We ran BEEF-vdW on the neutral point defect V_Ge in IrYGe in Pnma (24 atoms per supercell) and found that its electronic density of states near the Fermi level (within about 0.4 eV) is 0.526 states/eV per atom.
We ran rev-vdW-DF2 on a (110) slab of IrRu2Hf3 in P4/mmm (film thickness 9.2 Å) and found that its work function φ is 4.5 eV.
When Pd substituting for Al in tau-MnAl in P4/mmm (1 in 16) is calculated with PBEsol+DMFT, the max. long-lived d moment (PM state) is 2.725 Bohr magnetons and the max. instantaneous d moment is 3.078 Bohr magnetons.
We ran PBEsol on a (100) slab of UOS in P4/nmm (film thickness 3.7 Å) and found that its maximum local spin moment is 1.574 Bohr magnetons.
When Al2Cu4TiSc in I41/amd is calculated with r²SCAN, the electronic density of states near the Fermi level (within about 0.4 eV) is 0.296 states/eV per atom.
When W2Cr3V3 in C2 is calculated with PBEsol (remark: doubtful: it relaxed to a cell whose proportions differ from the given one's by over 8%), the V/N is 13 Å3/atom.
When RuCoZr2Hf2Si4 in Cm is calculated with r²SCAN, the V/N is 16 Å3/atom.
When a 2D sheet of ReMoS2Se2 in Pm (2 layers thick) is calculated with r²SCAN+rVV10, the electronic density of states near the Fermi level (within about 0.2 eV) is 0.496 states/eV per atom.
We ran r²SCAN on the neutral point defect V_La in CoLa2MgC in P4/mmm (30-atom simulation cell, with respect to the elemental phases) and found that its E_f is 1.3 eV.
We ran PBEsol on In6YLa in P4/mmm and found that its electronic density of states near the Fermi level (within about 0.4 eV) is 0.455 states/eV per atom.
When inverse Heusler CoMn2Si is calculated with LDA, the V/N is 10 Å3/atom.
When the neutral point defect Ru_Sn in Heusler SnRu2Zr (32 atoms per supercell) is calculated with r²SCAN, the average nearest-neighbor outward relaxation at the defect site is -0.035 angstrom and the maximum host-atom displacement Δr_max is 0.037 angstrom.